First-principles data

| Crystal | Space group | System | Theory | Remark | Result | measured |
|---|---|---|---|---|---|---|
| wurtzite GaAs | P63mc | (10-10) surface, 10.4 Å film | DFT-LDA | doubtful: it includes the strain energy of another functional's geometry | γ$_{surf}$ 0.7 J m-2 | GaAs (F-43m): surface energy = 0.87 J/m² ((110) face, fracture energy, fracture experiments) |
| In$_4$AgNi | I422 | - | DFT (PBE) | - | a-axis length 6.768 Å; lattice parameter c 5.493 Å; volumetric mass density 8.260 g/cm³; ⟨d$_{NN}$⟩ 2.841 Å; shortest nearest-neighbor distance 2.746 Å | - |
| Sb$_2$S$_3$ | R$\bar{3}$m | biaxially strained by +1.5% in the (0001) plane | PBE+D3(BJ) | - | a-axis length 3.938 Å; lattice parameter c 26.77 Å | - |
| VO$_2$ | - | (100)-cut slab, thickness ≈ 11 Å | vdW-DF2 | - | WF 6.0 eV | - |
| Zr$_2$CS MAX phase | - | Cl substituting for C (ClC), 1 out of 8 | DFT (PBEsol) | - | a-axis length 3.427 Å; lattice parameter c 12.10 Å; average of the 6 shortest interatomic distances from the doping site 2.505 Å; change in cell volume per atom 2.242 % | - |
| CuPt-ordered GaAs$_{0.5}$Sb$_{0.5}$ | - | neutral Ga vacancy (VGa) (next to 3 As and 1 Sb), 28-atom simulation cell | DFT (PBEsol) | - | near-Fermi-level density of states (DOS, window half-width ≈ 0.4 eV) 0.302 states/eV per atom | - |
| SnHfO$_4$ | P2$_1$/m | neutral Hf vacancy (VHf), 24-atom simulation cell | DFT-LDA | - | net spin magnetic moment per cell 3.999 μB; maximum atom-resolved spin moment 0.579 μB | - |
| ordered Hf$_{0.5}$Zr$_{0.5}$O$_2$(001) surface | P2$_1$/c | 10.7 Å thick film | DFT (PBE) | - | ionisation energy 6.5 eV | - |